Computed values

## alpha-GeTe (R3m), interstitial K
DD-RSH-CAM results
remark: the guest may have taken a host atom's site; this charge state isn't settled
nearest-neighbour K–Ge distance, charge state +1: 3.06 angstrom
nearest-neighbour K–Te distance, charge state -1: 3.22 angstrom

## diamond-cubic Ge, substitutional K dopant
DD-RSH-CAM results
nearest-neighbour K–Ge distance, charge state -1: 2.79 angstrom
Δr(K) from the lattice site, q = -1: 1.48 angstrom
nearest-neighbour K–Ge distance, charge state -2: 2.78 angstrom
Δr(K) from the lattice site, q = -2: 1.46 angstrom
nearest-neighbour K–Ge distance, charge state -3: 2.84 angstrom
Δr(K) from the lattice site, q = -3: 1.41 angstrom